{"formula": "amorphous-phase InGaZnO4", "case": "O atom (bonded to 2 In and 1 Ga; to 2 In, 1 Ga and 1 Zn without the defect; 3.15 Å from the defect) at an O vacancy (charge 0; the missing O was bonded to 2 Ga and 1 Zn; nearest metals Ga at 1.4 Å, Ga at 1.5 Å, Zn at 2.8 Å, In at 2.9 Å and In at 3.4 Å)", "xc": "HSE06 on r²SCAN geometries", "remark": "such values missed their lab check; a learned potential made the glass; includes a lasting rearrangement of the glass", "¹⁷O quadrupolar coupling constant C_Q [MHz]": 5.48}